Computed values

Task: estimate the DFT-PBEsol result for a (0001) slab of VCo$_{3}$ (about 14 Å thick) (remark: doubtful).
Answer: net magnetization 0.31 μB/atom